First-principles data

Compound	Case	Functional	Remark	Result
HfO2/SiO2 bilayer on (001) silicon	Si on Hf's site (charge 0; 1.9 Å into the amorphous HfO2 from the SiO2/HfO2 interface nearest the channel's lower face; nearest its centre are Si at 0.0 Å, O at 1.6 Å and O at 1.6 Å) in a stack	PBEsol on HSE06 geometries	atoms' shifts narrowly missed their lab check; one small model of the interface; includes a wider rearrangement of the stack	initial-state O 1s binding-energy shift caused by the defect (one atom 3.2 Å from the defect's centre) -0.12 eV; initial-state O 1s binding-energy shift caused by the defect (one atom 3.3 Å from the defect's centre) -0.93 eV; initial-state O 1s binding-energy shift caused by the defect (one atom 3.4 Å from the defect's centre, the lower in value of 2 sorts there) 0.10 eV; initial-state O 1s binding-energy shift caused by the defect (one atom 3.4 Å from the defect's centre, the higher in value of 2 sorts there) 0.24 eV; initial-state Hf 4f binding-energy shift caused by the defect (one atom 3.5 Å from the defect's centre) 0.11 eV; initial-state Hf 4f binding-energy shift caused by the defect (one atom 3.6 Å from the defect's centre) 0.09 eV
amorphous HfO2 on monolayer WS2	O vacancy (charge +2; 3.2 Å into the amorphous HfO2 from the interface; nearest its centre are Hf at 2.1 Å, Hf at 2.2 Å and O at 2.2 Å) in a stack	PBEsol on HSE06+D3(BJ) geometries	atoms' shifts narrowly missed their lab check; one small model of the interface	initial-state O 1s binding-energy shift caused by the defect (one atom 3.3 Å from the defect's centre, the higher in value of 2 sorts there) 0.42 eV; initial-state O 1s binding-energy shift caused by the defect (one atom 3.4 Å from the defect's centre) 0.42 eV; initial-state Hf 4f binding-energy shift caused by the defect (one atom 3.5 Å from the defect's centre) 0.39 eV; initial-state O 1s binding-energy shift caused by the defect (one atom 3.6 Å from the defect's centre) 0.25 eV
a-SiO2 on a-InGaZnO4	W on Ga's site with added H (charge +4; 6.8 Å into the amorphous InGaZnO4 from the interface; nearest its centre are O at 1.1 Å, H at 1.6 Å and W at 1.6 Å) in a stack	PBEsol on HSE06 geometries	atoms' shifts narrowly missed their lab check; one small model of the interface; includes a wider rearrangement of the stack; an unsure alignment	initial-state O 1s binding-energy shift caused by the defect (one atom 4.0 Å from the defect's centre) 0.80 eV; initial-state Zn 2p binding-energy shift caused by the defect (one atom 4.2 Å from the defect's centre) 0.92 eV; initial-state Zn 2p binding-energy shift caused by the defect (one atom 4.4 Å from the defect's centre) 0.76 eV; initial-state Ga 2p binding-energy shift caused by the defect (one atom 4.5 Å from the defect's centre) 0.70 eV; initial-state O 1s binding-energy shift caused by the defect (one atom 4.9 Å from the defect's centre) 0.67 eV
amorphous Al2O3 on amorphous SiO2	O vacancy with added 2 H (charge +2; 0.4 Å into the amorphous Al2O3 from the interface; nearest its centre are H at 0.7 Å, H at 1.4 Å and O at 1.8 Å) in a stack	PBEsol on HSE06 geometries	atoms' shifts narrowly missed their lab check; one small model of the interface; includes a wider rearrangement of the stack	initial-state O 1s binding-energy shift caused by the defect (one atom 3.3 Å from the defect's centre) 0.73 eV; initial-state Si 2p binding-energy shift caused by the defect (one atom 3.4 Å from the defect's centre) 1.30 eV; initial-state O 1s binding-energy shift caused by the defect (one atom 3.5 Å from the defect's centre, the lower in value of 2 sorts there) 1.46 eV; initial-state O 1s binding-energy shift caused by the defect (one atom 3.5 Å from the defect's centre, the higher in value of 2 sorts there) 1.75 eV; initial-state O 1s binding-energy shift caused by the defect (one atom 3.6 Å from the defect's centre) 1.10 eV; initial-state Al 2p binding-energy shift caused by the defect (one atom 4.0 Å from the defect's centre) 1.01 eV
W(110)/a-Al2O3/W(110) stack with 6.2 extra O atoms per nm²	W on Al's site (2.4 Å into the amorphous Al2O3 from the electrode's outer plane; nearest its centre are W at 0.0 Å, O at 1.9 Å and O at 1.9 Å) in a stack	PBEsol on r²SCAN geometries	atoms' shifts narrowly missed their lab check; one small model of the interface; the stack has a lower, rebuilt form; includes a wider rearrangement of the stack	initial-state O 1s binding-energy shift caused by the defect (one atom 1.9 Å from the defect's centre, the 3rd highest in value of 3 sorts there) -0.73 eV; initial-state O 1s binding-energy shift caused by the defect (one atom 1.9 Å from the defect's centre, the 2nd highest in value of 3 sorts there) 0.02 eV; initial-state O 1s binding-energy shift caused by the defect (one atom 1.9 Å from the defect's centre, the highest in value of 3 sorts there) 0.17 eV; initial-state O 1s binding-energy shift caused by the defect (one atom 2.1 Å from the defect's centre) -0.03 eV; initial-state O 1s binding-energy shift caused by the defect (one atom 2.5 Å from the defect's centre) -1.59 eV; initial-state W 4f binding-energy shift caused by the defect (one atom 2.7 Å from the defect's centre) -0.12 eV